RPBE run on individual Si atom on the (110) surface of Rh (remark: not checked against measurements) finished: energy of adsorption from the free atom (negative for stable adsorption) = -6.020 eV
r²SCAN+rVV10 run on Cu/Pt(111) (single adatom, 3% biaxial tensile strain) (remark: this method missed its lab check on metal adatoms; the slab's magnetism may be an artefact) finished: energy of adsorption from the free atom (negative for stable adsorption) = -3.821 eV
RPBE run on single Pd atom adsorbed on a two-monolayer pseudomorphic Pd film on W(110) (remark: the same calculation in r2SCAN+rVV10 missed its lab check on metal adatoms; the added element's arrangement is assumed) finished: energy of adsorption from the free atom (negative for stable adsorption) = -2.393 eV
DFT-PBEsol run on single Mo adatom on the Cu(100) surface whose outermost layer is one-quarter Cr (remark: the same calculation in r2SCAN+rVV10 missed its lab check on metal adatoms; functionals disagree on its spin; the added element's arrangement is assumed) finished: energy of adsorption from the free atom (negative for stable adsorption) = -4.783 eV
RPBE run on individual Ta atom on the (100) surface of Mo (remark: the same calculation in r2SCAN+rVV10 missed its lab check on metal adatoms) finished: energy of adsorption from the free atom (negative for stable adsorption) = -7.374 eV
DFT-PBEsol run on a single Pt adatom on Zr(0001) (remark: the same calculation in r2SCAN+rVV10 missed its lab check on metal adatoms) finished: energy of adsorption from the free atom (negative for stable adsorption) = -7.866 eV
r²SCAN+rVV10 run on Ga adatom/4H-SiC(0001):H (one H on each outermost Si) (remark: this method missed its lab check on metal adatoms; may depend on the cell and k-mesh) finished: energy of adsorption from the free atom (negative for stable adsorption) = -0.335 eV
rev-vdW-DF2 run on isolated Ga adatom on clean Ta-terminated θ-TaN(0001) (remark: the same calculation in r2SCAN+rVV10 missed its lab check on metal adatoms) finished: energy of adsorption from the free atom (negative for stable adsorption) = -3.389 eV
DFT-PBEsol run on single nickel adatom on the fluorine-terminated (111) surface of silicon (one fluorine atom per top-layer atom) (remark: the same calculation in r2SCAN+rVV10 missed its lab check on metal adatoms; it lies within the top layers, so is no ordinary adatom; an idealized termination) finished: energy of adsorption from the free atom (negative for stable adsorption) = -4.990 eV
r²SCAN+rVV10 run on individual Ti atom on the (100) surface of Pd (remark: this method missed its lab check on metal adatoms; the adatom is metastable, as it's lower once it enters or rearranges the surface; the slab's magnetism may be an artefact) finished: energy of adsorption from the free atom (negative for stable adsorption) = -6.667 eV
DFT-PBEsol run on Y adatom on single-layer 1T-SnS2 (remark: the same calculation in r2SCAN+rVV10 missed its lab check on metal adatoms) finished: energy of adsorption from the free atom (negative for stable adsorption) = -6.363 eV
r²SCAN+rVV10 run on single Pb adatom on clean InP(110) (remark: this method missed its lab check on metal adatoms) finished: energy of adsorption from the free atom (negative for stable adsorption) = -2.560 eV